First-principles data

HCOO adsorbed on Ru(0001) precovered with 1.3 hfac per nm² (1.59 nm² cell, hfac: hexafluoroacetylacetonate) was studied in r2SCAN+rVV10//rev-vdW-DF2 (remark: the same calculation in rev-vdW-DF2 missed its lab check on clean surfaces), where its formation energy taking H2O(g), CH4(g) and H2(g) as reference states equals 0.56 eV.
Within optB88-vdW//rev-vdW-DF2, RhO(EtCp) adsorbed on Rh(100) (remark: the same calculation in rev-vdW-DF2 missed its lab check; a bond is so stretched that an adsorbate may be little more than its pieces) is found to have a formation energy referenced to solid Rh and gas-phase CH4, H2O and H2 of 5.60 eV.
a near-interfacial C_i defect in the SiO2-on-4H-SiC(1-100) structure (2.4 Å into the 4H-SiC from interface 1, bonded to 1 C + 2 Si at charge +2, bonded to 1 C + 3 Si at charge -2, Fermi level at the VBM of 4H-SiC, against graphite) was studied in r²SCAN (remark: one site in one model; its depth differs with its charge; not checked against measurements), where its ΔH_f (q = +2) equals 4.24 eV, its ΔH_f (q = +1) equals 4.71 eV, its ΔH_f (q = -1) equals 7.85 eV and its ΔH_f (q = -2) equals 10.33 eV.
Within RPBE//rev-vdW-DF2, Rh(CO) on Al/Rh-terminated RhAl(110) with 4.9 preadsorbed AlCl per nm² (slab cell with a surface area of 1.01 nm²) (remark: the same calculation in rev-vdW-DF2 missed its lab check on clean surfaces) is found to have a formation energy referenced to solid Rh and gas-phase CH4, H2O and H2 of 0.18 eV and an adsorption energy difference from the bare surface (positive if weaker) of -1.62 eV.
Within r2SCAN+rVV10//rev-vdW-DF2, CH3C(C)(O)O adsorbed on Ir(100) (remark: the same calculation in rev-vdW-DF2 missed its lab check) is found to have a formation energy taking CH4(g), H2O(g) and H2(g) as reference states of 3.83 eV.
CH2NH2 adsorbed on Al-terminated NiAl(100) was studied in optB88-vdW//rev-vdW-DF2 (remark: the same calculation in rev-vdW-DF2 missed its lab check), where its formation energy taking CH4(g), NH3(g) and H2(g) as reference states equals -0.55 eV.
Within HSE, a Ga vacancy near the interface of Al2SiO5 on GaN(0001) (1.5 Å into the GaN from interface 2, the N face, (000-1), of GaN against Al2SiO5, at a site bonded to 4 N, Fermi level at the VBM of GaN, against α-Ga) (remark: one site in one model; not converged with the cell's size; a hybrid's energy for a metal is a doubtful reference; not checked against measurements) is found to have a ΔH_f (q = -3) of 13.60 eV.
Within r²SCAN, molecular O2 at an interstitial site in a-InGaZnO4 with a reduced density of 4.75 g/cm³ (adjacent to a void, where the 0 charge state is a spin-triplet O2 molecule with one O coordinated to Zn at 2.42 Å and the other to no cation, E_F at the conduction band edge, with respect to gaseous O2) (remark: a learned potential made the glass; not checked against measurements, and a related check on crystals missed; without dispersion; one site in one model; in a larger cell the conduction band may take its electrons) is found to have a charged-state formation energy (q = -1) of -0.42 eV.
an O vacancy near the interface of SiO2 deposited on the polar faces of Al0.25Ga0.75N (5.6 Å into the amorphous SiO2 from interface 1, the metal face, (0001), of Al0.25Ga0.75N against SiO2, at a site bonded to 2 Si, Fermi level at the VBM of Al0.25Ga0.75N, against O2 molecules) was studied in HSE (remark: one site in one model; not converged with the cell's size; not checked against measurements), where its ΔH_f (q = +2) equals 0.68 eV and its ΔH_f (q = +1) equals 3.47 eV.
Within optB88-vdW//rev-vdW-DF2, cyclo[C(CH3)N(CH3)SiHN(CH3)]* on NiSi(010), mixed Ni/Si termination, indexed with b < a < c (remark: the same calculation in rev-vdW-DF2 missed its lab check) is found to have a formation energy ΔE_f with respect to gaseous CH4, NH3, SiH4 and H2 of 2.01 eV.
Sn on Ga's site near the interface of amorphous HfO2 on amorphous InGa3Zn2O8 (6.3 Å into the amorphous InGa3Zn2O8 from interface 1, at a site bonded to 5 O, Fermi level at the VBM of amorphous InGa3Zn2O8, against grey Sn and α-Ga) was studied in HISS (remark: one site in one model; a hybrid's energy for a metal is a doubtful reference; not checked against measurements), where its ΔH_f (q = +1) equals -1.94 eV.
Within HISS, interstitial O near the HfSiO4/Si(001) interface (0.5 Å into the Si from interface 2, the lower (001) face of Si against HfSiO4, bonded to 2 Si at charge 0, Fermi level at the VBM of Si, against O2 molecules) (remark: one site in one model; not checked against measurements) is found to have a ΔH_f (q = 0) of -4.61 eV.
Within optB88-vdW//rev-vdW-DF2, SiBrCl on the Mo/Si-terminated (110) surface of tetragonal MoSi2 (remark: the same calculation in rev-vdW-DF2 missed its lab check; some starts fell apart, so it may be short-lived) is found to have a formation energy ΔE_f with respect to gaseous HCl, SiH4, HBr and H2 of -2.86 eV.
Within RPBE//rev-vdW-DF2, SiH3SiHSiH3 adsorbed on Si-terminated tetragonal WSi2(112) precovered with 18.5 W per nm² (1.24 nm² cell) (remark: the same calculation in rev-vdW-DF2 missed its lab check on clean surfaces; an adsorbate has partly split; an adsorbed state may be short-lived; the layer is metastable) is found to have a formation energy (reference species: SiH4(g), H2(g)) of -4.18 eV and an adsorption energy difference from the bare surface (positive if weaker) of -3.86 eV.
Ru(chd)(CO)2 adsorbed on Al/Ru-terminated RuAl(110) (chd: 1,3-cyclohexadiene) was studied in r2SCAN+rVV10//rev-vdW-DF2 (remark: the same calculation in rev-vdW-DF2 missed its lab check; the slab's lower magnetic state isn't used), where its formation energy referenced to solid Ru and gas-phase CH4, H2O and H2 equals 8.06 eV.
Within r2SCAN+rVV10//rev-vdW-DF2, NH adsorbed on Ru/Si-terminated CsCl-type RuSi(110) precovered with 14.4 Si per nm² (0.97 nm² cell) (remark: the same calculation in rev-vdW-DF2 missed its lab check on clean surfaces) is found to have a formation energy (reference species: NH3(g), H2(g)) of -0.74 eV and an adsorption energy difference from the bare surface (positive if weaker) of -0.63 eV.